Simulation summary

PET-OMat-S (machine-learned potential) run on cubic CrNi3S4 (space group P-43m) finished: shear modulus (Hill average) = 26.88 GPa, Young's modulus (Hill average) = 70.39 GPa, elastic constant C11 = 121.0 GPa, elastic constant C12 = 31.84 GPa, elastic constant C44 = 18.91 GPa, Poisson's ratio (Hill average) = 0.309
SevenNet-0 (machine-learned potential) run on trigonal Cs2MoI6 (space group P-3m1) finished: shear modulus (Hill average) = 2.36 GPa, Young's modulus (Hill average) = 6.36 GPa, elastic constant C11 = 14.03 GPa, elastic constant C12 = 6.61 GPa, elastic constant C13 = 3.59 GPa, elastic constant C33 = 9.31 GPa
PET-MAD-S 1.6 (machine-learned potential) run on monoclinic Au8Pb2Sb (space group C2/m) finished: shear modulus (Hill average) = 14.20 GPa, Young's modulus (Hill average) = 40.47 GPa, Poisson's ratio (Hill average) = 0.425, longitudinal speed of sound in a polycrystal = 2.703 km/s, transverse speed of sound in a polycrystal = 0.976 km/s, elastic Debye temperature = 118.9 K
PET-OMat-S (machine-learned potential) run on orthorhombic NaHg2GaS4 (space group Ama2) finished: shear modulus (Hill average) = 12.14 GPa, Young's modulus (Hill average) = 33.32 GPa, highest zone-centre vibration of the computed cell = 361.5 cm⁻¹, energy relative to the I-42m order = 33.42 meV/atom, Poisson's ratio (Hill average) = 0.372, longitudinal speed of sound in a polycrystal = 3.433 km/s
PET-OMat-S (machine-learned potential) run on trigonal Zr3VGa2C2 (space group P-3m1) finished: shear modulus (Hill average) = 81.11 GPa, Young's modulus (Hill average) = 199.7 GPa, elastic constant C11 = 232.2 GPa, elastic constant C12 = 73.72 GPa, elastic constant C13 = 71.24 GPa, elastic constant C33 = 218.0 GPa
SevenNet-l3i5 (machine-learned potential) run on tetragonal Au2Ag3 (space group I4/mmm) finished: shear modulus (Hill average) = 20.00 GPa, Young's modulus (Hill average) = 56.67 GPa, energy relative to the R-3m structure = 0.11 meV/atom, Poisson's ratio (Hill average) = 0.417, longitudinal speed of sound in a polycrystal = 3.259 km/s, transverse speed of sound in a polycrystal = 1.232 km/s
Stillinger-Weber (force field) run on trigonal Hg2Zn4SeTe5 (space group P3m1) finished: shear modulus (Hill average) = 18.31 GPa, Young's modulus (Hill average) = 48.95 GPa, elastic constant C11 = 72.25 GPa, elastic constant C12 = 36.77 GPa, elastic constant C13 = 37.10 GPa, elastic constant C33 = 85.39 GPa
SevenNet-0 (machine-learned potential) run on monoclinic Al3Ga2P2As3 (space group Cm) finished: shear modulus (Hill average) = 33.91 GPa, Young's modulus (Hill average) = 88.39 GPa, Poisson's ratio (Hill average) = 0.303, Vickers hardness (empirical estimate) = 5.121 GPa, longitudinal speed of sound in a polycrystal = 5.655 km/s, transverse speed of sound in a polycrystal = 3.005 km/s
SevenNet-0 (machine-learned potential) run on tetragonal CoCu2Al3 (space group P4/mmm) (remark: doubtful: it relaxed to a cell whose proportions differ from the given one's by over 8%) finished: shear modulus (Hill average) = 24.36 GPa, Young's modulus (Hill average) = 68.47 GPa, elastic constant C11 = 160.3 GPa, elastic constant C12 = 114.2 GPa, elastic constant C13 = 113.7 GPa, elastic constant C33 = 116.3 GPa
PET-OMat-S (machine-learned potential) run on hexagonal ReFe6Ge6 (space group P6/mmm) finished: shear modulus (Hill average) = 69.25 GPa, Young's modulus (Hill average) = 173.9 GPa, elastic constant C11 = 223.6 GPa, elastic constant C12 = 113.9 GPa, elastic constant C13 = 39.06 GPa, elastic constant C33 = 240.5 GPa
SevenNet-0 (machine-learned potential) run on trigonal Ba2SrZr2TiO9 (space group P-3m1) finished: shear modulus (Hill average) = 87.88 GPa, Young's modulus (Hill average) = 221.9 GPa, elastic constant C11 = 272.2 GPa, elastic constant C12 = 97.16 GPa, elastic constant C13 = 99.60 GPa, elastic constant C33 = 263.5 GPa
SevenNet-0 (machine-learned potential) run on Ag2GeTe3 (space group Cmc21) finished: shear modulus (Hill average) = 6.75 GPa, Young's modulus (Hill average) = 19.06 GPa, Poisson's ratio (Hill average) = 0.413, longitudinal speed of sound in a polycrystal = 2.812 km/s, transverse speed of sound in a polycrystal = 1.083 km/s, elastic Debye temperature = 114.8 K
PET-OMat-S (machine-learned potential) run on rhombohedral Mo2CrMn3 (space group R-3m) finished: shear modulus (Hill average) = 77.47 GPa, Young's modulus (Hill average) = 210.9 GPa, elastic constant C11 = 362.9 GPa, elastic constant C12 = 205.8 GPa, elastic constant C13 = 190.7 GPa, elastic constant C33 = 374.0 GPa
MACE-MPA-0 (machine-learned potential) run on tetragonal Ti5Ru4Al (space group P4/mmm) finished: shear modulus (Hill average) = 76.99 GPa, Young's modulus (Hill average) = 202.7 GPa, elastic constant C11 = 324.9 GPa, elastic constant C12 = 123.1 GPa, elastic constant C13 = 139.7 GPa, elastic constant C33 = 221.3 GPa
SevenNet-l3i5 (machine-learned potential) run on BaGa4O7 (space group Pmn21) finished: shear modulus (Hill average) = 25.27 GPa, Young's modulus (Hill average) = 61.19 GPa, Poisson's ratio (Hill average) = 0.211, longitudinal speed of sound in a polycrystal = 3.775 km/s, transverse speed of sound in a polycrystal = 2.285 km/s, elastic Debye temperature = 304.2 K
MACE-MPA-0 (machine-learned potential) run on Ni3Au (space group P63/mmc), on the lattice of Ni3In finished: shear modulus (Hill average) = 46.90 GPa, Young's modulus (Hill average) = 126.2 GPa, elastic constant C11 = 185.0 GPa, elastic constant C12 = 114.0 GPa, elastic constant C13 = 95.31 GPa, elastic constant C33 = 254.4 GPa